Simulation summary

Calculations on a Cu_Zn center in rock-salt zinc oxide (Fm3̄m) (site fraction 1/16) with LAK yield a M_tot per cell of 1 Bohr magnetons and a max. atomic spin moment ms of 0.666 Bohr magnetons.
With PBEsol, we obtain for a Pb_Li center in lithium hydrosulfide (Ama2) (site fraction 1/16) a M_tot per cell of 1 Bohr magnetons and a max. atomic spin moment ms of 0.179 Bohr magnetons.
With WC, we obtain for a neutral V_O center in double perovskite barium magnesium rhenium oxide (30 atoms per supercell) a M_tot per cell of 4.535 Bohr magnetons and a max. atomic spin moment ms of 1.541 Bohr magnetons.
Calculations on a neutral V_P center (site 2 of 2) in In₄P₂AsSb (R3m) (32 atoms per supercell) with PBE+D3(BJ) (remark: doubtful) yield a M_tot per cell of 0.481 Bohr magnetons and a max. atomic spin moment ms of 0.051 Bohr magnetons.
Calculations on a neutral V_Al center (next to 3 As and 1 Sb) in Al₃PAsSb (P3m1) (24 atoms per supercell) with TPSS (remark: doubtful) yield a M_tot per cell of 0.000 Bohr magnetons and a max. atomic spin moment ms of 0.000 Bohr magnetons.
Calculations on a neutral V_N center (next to 2 Ge and 1 Si) in ordered Ge₁.₅Si₁.₅N₄ (P6̄) (28 atoms per supercell) with PBE (remark: doubtful) yield a M_tot per cell of 0.247 Bohr magnetons and a max. atomic spin moment ms of 0.029 Bohr magnetons.
Calculations on a neutral V_Ta center in sodium tantalum nitride NaTaN₂ (R3̄m) (28 atoms per supercell) with r2SCAN (remark: doubtful: the moment doesn't fit the electron count, so bands are partly filled on this k-mesh) yield a M_tot per cell of 4.569 Bohr magnetons and a max. atomic spin moment ms of 0.395 Bohr magnetons.
Calculations on a F_O center in titanium dioxide (Fd3̄m) (dopant: F, 6.25%) with PBEsol (remark: doubtful) yield a M_tot per cell of 0.407 Bohr magnetons and a max. atomic spin moment ms of 0.078 Bohr magnetons.
With RPBE, we obtain for Fe substituting for Si in SiGe (P-6m2) (1 in 18) a M_tot per cell of 1.915 Bohr magnetons and a max. atomic spin moment ms of 2.041 Bohr magnetons.
Calculations on a neutral Al-on-Se antisite in Al2SeS (P-6m2) (32-atom cell) with LDA (remark: doubtful: the moment doesn't fit the electron count, so bands are partly filled on this k-mesh) yield a M_tot per cell of 0.757 Bohr magnetons and a max. atomic spin moment ms of 0.039 Bohr magnetons.
Calculations on a Mo_In center in corundum-type indium oxide (R3̄c) (site fraction 1/16) with r2SCAN yield a M_tot per cell of 2.926 Bohr magnetons and a max. atomic spin moment ms of 1.660 Bohr magnetons.
Calculations on a neutral V_Ge center in a sheet of GeSSe (36-atom simulation cell, biaxially strained in-plane by -1%) with HSE06 (remark: doubtful) yield a M_tot per cell of 2 Bohr magnetons.
Calculations on a Nb_Hf center in HfZrGeTiO₈ (I4̄) (site fraction 1/4) with AM05 yield a M_tot per cell of 1 Bohr magnetons and a max. atomic spin moment ms of 0.727 Bohr magnetons.
With PBEsol, we obtain for a Mg_V center in a sheet of vanadium(III) chloride (dopant: Mg, 12.5%) a M_tot per cell of 13 Bohr magnetons and a max. atomic spin moment ms of 1.643 Bohr magnetons.
Calculations on a neutral Hᵢ center in SnSi₅C₆ (P31m) (36 atoms per supercell) with PBE (remark: doubtful: the moment doesn't fit the electron count, so bands are partly filled on this k-mesh) yield a M_tot per cell of 0.561 Bohr magnetons and a max. atomic spin moment ms of 0.109 Bohr magnetons.
With r2SCAN, we obtain for a neutral V_In center in ordered InSb₀.₇₅P₀.₂₅ (P4̄3m) (32 atoms per supercell) (remark: doubtful) a M_tot per cell of 0.109 Bohr magnetons and a max. atomic spin moment ms of 0.005 Bohr magnetons.
Calculations on a neutral V_Al center (site 2 of 2) in scandium indium aluminum nitride Sc₂In₃Al₃N₈ (Cmm2) (32 atoms per supercell) with PBE (remark: doubtful: the moment doesn't fit the electron count, so bands are partly filled on this k-mesh) yield a M_tot per cell of 1.744 Bohr magnetons and a max. atomic spin moment ms of 0.445 Bohr magnetons.
Calculations on a Pb_Ga center (6-fold site) in gallium aluminum oxide GaAlO₃ (Cm) (site fraction 1/6) with r2SCAN yield a M_tot per cell of 1 Bohr magnetons and a max. atomic spin moment ms of 0.151 Bohr magnetons.
Calculations on a Mg_Li center in lithium calcium phosphide LiCaP (P31m) (site fraction 1/9) with AM05 (remark: doubtful) yield a M_tot per cell of 0.393 Bohr magnetons and a max. atomic spin moment ms of 0.026 Bohr magnetons.
With PBEsol, we obtain for F substituting for O (next to 1 Ge, 1 Mg and 2 Zn) in MgZnGeO4 (Imma) (1 in 16) (remark: doubtful) a M_tot per cell of 0.235 Bohr magnetons and a max. atomic spin moment ms of 0.033 Bohr magnetons.
Calculations on a neutral V_Na center in NaMgBO₃ (C2/c) (36 atoms per supercell) with PBEsol (remark: doubtful) yield a M_tot per cell of 0.497 Bohr magnetons and a max. atomic spin moment ms of 0.038 Bohr magnetons.
Calculations on a neutral Cd_Te center in cadmium telluride (32 atoms per supercell) with LDA (remark: doubtful: the moment doesn't fit the electron count, so bands are partly filled on this k-mesh) yield a M_tot per cell of 0.600 Bohr magnetons and a max. atomic spin moment ms of 0.046 Bohr magnetons.
With PBE, we obtain for a B_Si center in β-silicon nitride (site fraction 1/12) (remark: doubtful: the moment doesn't fit the electron count, so bands are partly filled on this k-mesh) a M_tot per cell of 0.778 Bohr magnetons and a max. atomic spin moment ms of 0.166 Bohr magnetons.
With LDA, we obtain for an As_S center in ordered GaSe₀.₇₅S₀.₂₅ (P3m1) (site fraction 1/4) (remark: doubtful) a M_tot per cell of 0.001 Bohr magnetons and a max. atomic spin moment ms of 0.000 Bohr magnetons.